H₃O⁺-promoted acid hydrolysis of the B–O bond of the B(OH)₂–OSi(OH)₃ cluster in water (model of borosilicate glass), no further explicit waters, etchant at 1 mol/L, associative path by ωB97M-V/SMD//B3LYP-D4 (remark: this method missed its lab check; the change with temperature is unreliable; with so few waters the separated reactants lie too high, so the etchant seems too reactive) → activation free energy at 80 °C (largest rise from the reactants or any earlier minimum) 76.9 kJ/mol, base-10 logarithm of the per-bond Eyring rate in s⁻¹ at 80 °C and an etchant concentration of 1 mol L⁻¹ 1.5, activation free energy at 160 °C (largest rise from the reactants or any earlier minimum) 84.9 kJ/mol, base-10 logarithm of the per-bond Eyring rate in s⁻¹ at 160 °C and an etchant concentration of 1 mol L⁻¹ 2.7
F⁻-induced Si–N bond scission in the SiCN model cluster Si(OH)₃-NHCH₃ in water, explicit solvation by 3 further H2O, 1 mol dm⁻³ etchant, by an associative mechanism by ωB97M-V/SMD//B3LYP-D4 (remark: this method missed its lab check; the change with temperature is unreliable; ωB97M-V's Si-N barriers are far below those from measured etch rates) → activation free energy at 80 °C (largest rise from the reactants or any earlier minimum) 53.9 kJ/mol, base-10 logarithm of the per-bond Eyring rate in s⁻¹ at 80 °C and an etchant concentration of 1 mol L⁻¹ 4.9